DFT results

compound & space group & theory & formation energy per atom [eV atom⁻¹] \\
\hline
Sr2P & Fd-3m & DFT (r2SCAN) & -1.0 \\
Cu₁₀Zr₅Hf & No. 139 & DFT (PBEsol) & -0.1 \\